DFT results

When orthorhombic silver thioarsenate [#31] is calculated with DFT-LDA (remark: doubtful: it includes the strain energy of another functional's geometry), the formation energy per atom is -0.11 eV per atom.
When monoclinic MnCo<sub>4</sub>Ni<sub>8</sub> intermetallic [#12] is calculated with DFT (PBEsol), the formation energy per atom is 0.01 eV per atom.
We ran hybrid DFT (HSE06) on triclinic tantalum niobium molybdenum arsenide TaNb<sub>2</sub>MoAs<sub>4</sub> [#1] and found that its formation energy per atom is -0.68 eV per atom.
When orthorhombic calcium magnesium copper selenide Ca<sub>3</sub>MgCuSe<sub>5</sub> [#44] is calculated with DFT (r2SCAN), the formation energy per atom is -1.57 eV per atom.
When Mo4ReS8Se2 [Cm] is calculated with optB86b-vdW (remark: doubtful: it includes the strain energy of another functional's geometry), the formation energy per atom is -0.86 eV per atom.
When a sheet of Hf3TiS2Se6 [C2/m] (1 layer) is calculated with optPBE-vdW (remark: doubtful: it includes the strain energy of another functional's geometry), the formation energy per atom is -1.32 eV per atom.
We ran BEEF-vdW on Hf3Ti2S10 [C2/m] (remark: doubtful: it includes the strain energy of another functional's geometry) and found that its formation energy per atom is -1.51 eV per atom.
We ran DFT (PBEsol) on monoclinic magnesium zinc mercury selenide MgZnHg<sub>4</sub>Se<sub>6</sub> [#8] and found that its formation energy per atom is -0.43 eV per atom.
We ran r2SCAN+D3(BJ) on tetragonal ScRuIn intermetallic [#107] and found that its formation energy per atom is -0.55 eV per atom.
We ran DFT (r2SCAN) on rhombohedral lithium tin bismuth telluride LiSn<sub>3</sub>BiTe<sub>5</sub> [#160] and found that its formation energy per atom is -0.40 eV per atom.
We ran rVV10 on a 2D slab of monoclinic NpSeO<sub>5</sub> [#11] (1 layer thick) and found that its formation energy per atom is -1.96 eV per atom.
We ran hybrid DFT (HSE06) on tetragonal ScPt<sub>2</sub>Zn intermetallic [#119] (remark: doubtful: it includes the strain energy of another functional's geometry) and found that its formation energy per atom is -1.07 eV per atom.